1. ZrO2 in the polar orthorhombic Pca2_1 phase, (011)-oriented film under 0% epitaxial (biaxial) strain, coherent polarization switching through the tetragonal phase: r2SCAN (remark: the same calculation in r2SCAN+rVV10 missed its lab check; real films switch at far lower fields) theoretical intrinsic coercivity from the steepest slope of the polarization-reversal path, forward 10.3 MV/cm, intrinsic E_c from the steepest slope of the path (backward) 10.4 MV/cm
2. wurtzite AlN co-doped with Ca (16.7% of cation sites) and Ti (16.7% of cation sites), (0001) film, +2% biaxial strain, Al32Ca8Ti8N48 SQS cell, homogeneous polarization switching via the h-BN-like structure: PBEsol (remark: the same calculation in r2SCAN+rVV10 missed its lab check; real films switch at far lower fields) theoretical intrinsic coercivity from the steepest slope of the polarization-reversal path, forward 18.9 MV/cm, intrinsic E_c from the steepest slope of the path (backward) 17.4 MV/cm